Calculated properties

[DFT-PBEsol] Cu (Fm3̄m), tin impurity atom on the (111) facet, 12.4 Å terraces separated by type-A steps on unreconstructed (557), with one Sn atom adsorbed in a threefold fcc terrace hollow for every 7.6 Å of step (remark: converged only to about 0.04 eV): work-function shift Δφ with respect to the clean surface = -0.16 eV
[hybrid DFT (HSE06)] zinc-blende GaAs (F-43m), Al migration by the interstitial mechanism, path: the lowest for long-range travel, charge +3 (remark: the same calculation in r2SCAN missed its lab check): minimum eigenvalue of ΔPij = Pij(saddle) − ⟨Pij(ground state)⟩, averaged over orientations, P being the elastic dipole tensor (positive for expansion) = -1.0 eV, intermediate principal value of the saddle-point elastic dipole tensor relative to the orientation-averaged ground state (positive = expansive) = 0.5 eV, maximum eigenvalue of the elastic dipole difference P_saddle − ⟨Pgs⟩, with ⟨ ⟩ the average over orientations (positive = expansive) = 0.5 eV